Simulation summary

compound; system; functional; remark; log10(equilibrium coverage) of the molecularly adsorbed species at 250 °C, as a fraction of sites and with reactions neglected
methylated a-SiO2 (SiOCH model) with 2.8 Si-CH3 and 1.4 OH per nm²; "tricarbonyl(2,3-dimethylbutadiene)ruthenium adsorbed on a full inhibitor layer of bis(dimethylamino)dimethylsilane (bound by SiMe2(NMe2)2 + H* → SiC4H12N* + C2H7N; 0.7 per nm²), 1.45 nm² cell, gas at 10 Pa"; transition-state theory on ωB97M-V//r2SCAN+rVV10; "not checked against measurements; one patch of a glass that a learned potential made; the slab may have a lower form; with estimated vibrations"; -8.8